compound	case	method	remark	result
vacuum-separated HfO2 (011) slab containing 3 cation planes and constructed from the nonpolar orthorhombic structure (space group Pbcn)	bare slab, Miller indices for a 4.9 × 5.7 × 5.2 Å cell	r²SCAN+rVV10	not checked against measurements; the film left that phase as it relaxed, and what it became depends on the search; the k-mesh can miss a band edge	ionization energy averaged over both surfaces 7.88 eV; average electron affinity (EA) of the top and bottom surfaces 3.44 eV; calculated band gap Eg (counting any surface states) 4.4 eV
freestanding Hf0.5Zr0.5O2 membrane with (101) faces and 5 cation layers, derived from the tetragonal P42/nmc polymorph	indexing cell: 3.6 × 3.6 × 5.2 Å, cation order: alternating Hf/Zr planes, surface cell: 1×2, adsorbates: none	one-shot HSE06 on r²SCAN+rVV10 orbitals and geometries	not checked against measurements; the k-mesh can miss a band edge	ionisation energy I measured to the upper of the slab's two vacuum levels 8.03 eV; ionization energy of the surface with the lower vacuum level 8.00 eV; electron affinity (EA) at the higher-vacuum-level face 2.21 eV; EA (lower-vacuum-level face) 2.18 eV; calculated band gap Eg (counting any surface states) 5.8 eV
unsupported (-111) nanosheet comprising 3 cationic layers of m-ZrO2 (P21/c)	clean surface	HSE06 on r²SCAN+rVV10 geometries	not checked against measurements; the k-mesh can miss a band edge	ionization energy averaged over both surfaces 7.54 eV; average electron affinity (EA) of the top and bottom surfaces 2.35 eV; calculated band gap Eg (counting any surface states) 5.2 eV